Calculated properties

Crystal  Space group  Theory  R(450 nm) [%]  R(550 nm) [%]  R(633 nm) [%]  R(650 nm) [%]
rhombohedral In₂Mg₂LaCa₂  R3̄m, rhombohedral  DFT (r2SCAN)  49  53  52  51
tetragonal Al₄AuNi₅  P4/mmm, tetragonal  DFT (r2SCAN)  44  48  56  58
orthorhombic SnZn₂Sc₃  Cmmm, orthorhombic  DFT (r2SCAN)  49  53  56  56
tetragonal MgGd  P4/mmm, tetragonal  DFT (r2SCAN)  49  44  47  48
HfIrPdIn  F-43m  DFT (r2SCAN)  40  42  35  36
tetragonal GaFeMnCr  I4̄m2, tetragonal  DFT (r2SCAN)  47  59  60  60
HfNbPt4  C2/m  DFT (r2SCAN)  50  48  45  45
orthorhombic BiRh₅Mg₆  Immm, orthorhombic  DFT (r2SCAN)  53  63  67  67
W4Mo4Cr  Fmmm  DFT (r2SCAN)  58  58  57  57
SrPd2Ga2  P4/nmm  DFT (r2SCAN)  57  70  75  76
rhombohedral ZnPt₂Mg₄  R3̄m, rhombohedral  DFT (r2SCAN)  58  69  74  75
La3SbP2  Immm  r2SCAN+rVV10  34  32  34  35
rhombohedral InPdSrBa  R3m, rhombohedral  r2SCAN+rVV10  37  58  57  60
orthorhombic ZnPd₂Sc₂  Immm, orthorhombic  DFT (r2SCAN)  40  43  54  56
monoclinic GaPt₃Pd₄  C2/m, monoclinic  DFT (r2SCAN)  61  64  68  69
monoclinic InSr₃O  C2/m, monoclinic  r2SCAN+rVV10  30  45  44  47